Computed values

[PET-OMAD-S (machine-learned potential)] Zr8C5N3 [R-3m, #166]: incompressibility = 226 GPa
[PET-OMat-S (machine-learned potential)] CaIn2Ge2 [P-3m1]: E_f = -0.26 eV atom⁻¹
[vdW-DF3-opt2] Si3CGe2 [C2221, #20]: theoretical width of the largest electronic gap close to EF = 0.316 eV, theoretical HOMO-LUMO gap = 0.316 eV
[DFT (PBEsol)] CrFe3Ir4 [I4/mmm, #139], (100) facet, 9.3 Å slab (remark: doubtful): average nearest-neighbor distance = 2.541 angstrom, distance between the top and bottom atomic planes of the slab = 7.428 angstrom, closest atom–atom distance = 2.508 angstrom
[DFT (PBEsol)] Zn2SnSeS3 [Cm, #8]: threshold energy for strong absorption (10 per micrometer) = 2.243 eV, optical reflectivity at a wavelength of 589 nm = 26.72 %, index of refraction at 589 nm = 3.086, k (589 nm) = 0.389, index of refraction at 193 nm = 2.269, k (193 nm) = 2.042
[r²SCAN+rVV10] CaNiN [P42/mmc, #131], nickel-site copper, substituted fraction x = 1/8: density of states N(E) averaged over approximately EF ± 0.4 eV = 0.386 states/eV per atom, near-EF spin polarization = -15.32 %, maximum local spin moment = 0.797 μB
[hybrid DFT (HSE06)] Ir3NiSi2 [P-4m2, #115], neutral iridium vacancy (site 3 of 3), 24-atom simulation cell, with respect to the elemental phases (remark: doubtful: it includes the strain energy of another functional's geometry): E_f = 2.13 eV
[hybrid DFT (HSE06)] InAl3As2Sb2 [R3m, #160], (11-20) facet, 8.5 Å slab: average nearest-neighbor distance = 2.546 angstrom, distance between the top and bottom atomic planes of the slab = 7.162 angstrom, closest atom–atom distance = 2.433 angstrom
[DFT (LDA)] MoIrSi [Pnma, #62], neutral iridium vacancy, cell size N_atoms = 24: density of states N(E) averaged over approximately EF ± 0.4 eV = 0.717 states/eV per atom
[DFT (r2SCAN)] Hf2VS4Se2 [P-3m1, #164]: density of states N(E) averaged over approximately EF ± 0.4 eV = 0.227 states/eV per atom, near-EF spin polarization = 78.83 %, maximum local spin moment = 1.375 μB
[PBEsol+D3(BJ)] CdAlAsSe [R3m, #160], (11-20) facet, 8.2 Å slab: E_vac − E_VBM = 5.62 eV
[DD-RSH-CAM] Li3ScB2O6 [P21/c, #14], boron-site silicon, substituted fraction x = 1/8: theoretical width of the largest electronic gap close to EF = 5.005 eV, theoretical HOMO-LUMO gap = 3.648 eV, total spin magnetic moment of the cell = 1 μB, maximum local spin moment = 0.149 μB